{"compound": "H₄CrO₂Cl₂", "space_group": "C2/m", "system": "spins 120° spiral", "method": "DFT (LDA)", "largest spin moment on one atom [μB]": 3.627, "energy relative to the parallel start [meV per Cr atom]": -23.77}